Computed values

*H2O2 → *OOH + *H over Mo(110) by rev-vdW-DF2 (remark: this method missed its lab check; only an estimate, as no saddle converged; a reactant or product has no intact minimum) -> energy of the transition state relative to the gas-phase reactant -0.81 eV
surface reaction CH3OH(ad) → CH2OH(ad) + H(ad) on ethylbenzene-modified Ru(0001) (1.3 molecules nm⁻²), 1.59 nm² cell, PhEt: ethylbenzene by r2SCAN+rVV10//rev-vdW-DF2 (remark: the same calculation in rev-vdW-DF2 missed its lab check on clean surfaces' barriers; any barrier to entering the layer is left out) -> energy of the transition state relative to the gas-phase reactant -0.02 eV
reaction Rh(C2H4)2(Cp)* → Rh(C2H4)2* + (Cp)* on Rh(111) precovered with 12.7 H per nm², surface cell area 1.57 nm² by optB88-vdW//rev-vdW-DF2 (remark: the same calculation in rev-vdW-DF2 missed its lab check on clean surfaces' barriers; any barrier to entering the layer is left out; DFT didn't follow the whole path; the saddle is mainly another motion than the bond's breaking) -> energy of the transition state relative to the gas-phase reactant -0.59 eV